Computed values

Compound	Symmetry	Case	expt.	Functional	Remark	Result
BiIn2Sr	-	film, in (100) orientation,, film thickness ~10 Å, plane indexed on the ordered lattice, Tl replacing the outermost In atoms	-	HISS+SOC	-	WF 3.09 eV
triclinic Yb9Si13Ge2	P1, no. 1	short dopant–dopant distance	-	DFT (r2SCAN)	-	closest separation of the Ge atom pair 2.556 Å
tetragonal AlCu5P	P4/mmm, no. 123	As_P, substitution level 1/4	-	DFT (r2SCAN)	-	lattice parameter a 3.817 Å; c-axis length 6.193 Å; mean dopant–neighbour distance over the 8 closest atoms 2.407 Å; lattice volume change on a per-atom basis 1.473 %
monoclinic AuCuNi8	C2/m, no. 12	-	-	DFT (r2SCAN)	-	total magnetic moment per atom 0.55 μB per atom
Hf2Nb2TiC5	R3m	W substituting for Ti, 1 in 4	-	vdW-DF2	doubtful: it includes the strain energy of another functional's geometry	ΔE_sub 1.76 eV
InCuAgHf	-	film, in (110) orientation,, ~14 Å thick, outermost Ag replaced by Au	-	DFT-LDA	-	WF 4.76 eV
rhombohedral Fe3MnSi4	R3, no. 146	Mo_Fe, substitution level 1/12	-	DFT (PBEsol)	-	ΔE_sub 1.08 eV
orthorhombic ordered InAs0.4Sb0.6	Imm2, no. 44	(100) face, 9.0 Å slab	bulk InAs0.4Sb0.6 (alloy, F-43m): optical gap 0.1 eV (298 K, approximate composition of gap minimum; may be raised by Moss-Burstein shift, optical absorption)	rMS-RPBEl	-	calculated direct band gap 0.902 eV